First-principles data

1. rearranged form of bare monoclinic HfO2(001), recoil ejection of O from the surface, kick along the outward normal to the O atom, which has 4 O-Hf bonds to the surface and lies 2.13 Å below the highest atom, 1.06 nm² cell at 0 K, one trajectory after a recoil of 13.89 eV: r2SCAN molecular dynamics maximum restoring force on the O atom 4.90 eV/Å, displacement of O along the outward surface normal at the maximum restoring force 2.05 angstrom, angle between the flight direction and the surface normal as the O comes clear 25 deg, kinetic energy of the outgoing oxygen atom transverse to the surface normal as it comes free 0.16 eV, kinetic energy in the slab upon escape of the oxygen atom 1.63 eV, maximum substrate atom displacement at the moment of O escape 0.40 angstrom